Calculated properties

Compound, Space group, Case, Theory, Remark, Theoretical widest gap near the Fermi level [eV], Theoretical gap between filled and empty levels [eV], experiment
Ba2CN2BrI, "Cm, no. 8", "arsenic substituting for nitrogen (site 1 of 2), substitution level 1/8", mTASK, -, 4.218, 4.218, -
AgCu2PS4, "Pmn21, no. 31", -, DD-r²SCANH, -, 2.466, 2.466, -
NaLiS, "P4/nmm, no. 129", "lead substituting for sodium, 25% Pb substitution", DFT (PBEsol), "doubtful: the moment doesn't fit the electron count, so bands are partly filled on this k-mesh", 1.488, 0.000, -
Ga4P3As, "P2221, no. 17", "germanium substituting for arsenic, substitution level 1/4", r²SCAN+D3(BJ), -, 1.401, 0.000, "GaP0.75As0.25 (alloy, F-43m): band gap = 2.12 eV (300 K, indirect, single-crystal epitaxial film, optical measurement)"